First-principles data

At the DFT-LDA level, a (100)-oriented Cd3F2Br4 surface [I4/mmm, #139] (11.9 Å film) shows an ionization potential of 6.9 eV. According to GGA-PBE, a (110)-oriented PdPtS2 surface [Pmm2, #25] (12.1 Å film) has an ionization potential of 5.3 eV. At the r2SCAN+D3(BJ) level, a sheet of InGaTe2 [P63mc] (3 layers) (remark: doubtful) shows an ionization potential of 4.9 eV. At the optB88-vdW level, a (001)-oriented ZnSnO3 surface [C2/m, #12] (6.0 Å film) shows an ionization potential of 7.7 eV. At the GGA-PBE level, the (111) surface of C [Fd-3m] (22.6 Å film, hydrogen-capped) shows an ionization potential of 3.4 eV. At the GGA-PBE level, a nanosheet of LaOBiSeS shows an ionization potential of 5.2 eV. At the PBE+D3(BJ) level, a nanosheet of WSSe [P-3m1, #164] (4 layers) shows an ionization potential of 4.4 eV. At the WC level, a nanosheet of BN [Fmm2, #42] (3 layers) shows an ionization potential of 5.8 eV. According to DFT-LDA, a sheet of ZnPbCl6 has an ionization potential of 8.0 eV. At the MS2 level, the (110) facet of herzenbergite (SnS) (3.8 Å film) shows an ionization potential of 5.3 eV. Experiment gives SnS (Pnma) an ionisation energy of 4.71 eV (single crystal, 300 K, XPS). At the GGA-PBEsol level, the (0001) surface of InGaO3 [R-3] (14.1 Å film) shows an ionization potential of 6.2 eV. According to RPBE, a (10-10)-oriented AlIn2Ga3As6 surface [P31m, #157] (12.3 Å film) has an ionization potential of 4.8 eV. According to GGA-PBEsol, a nanosheet of In2Ga2TeSe3 (remark: doubtful) has an ionization potential of 5.6 eV. At the GGA-PBE level, the (0001) facet of corundum (Al2O3) (8.7 Å film) shows an ionization potential of 6.5 eV. According to revPBE, the (100) surface of MgZnO2 [Pmn21] (9.9 Å film) has an ionization potential of 5.6 eV. At the r2SCAN+D3(BJ) level, a (001)-oriented GeO2 surface [C2/m, #12] (6.4 Å film) shows an ionization potential of 7.9 eV.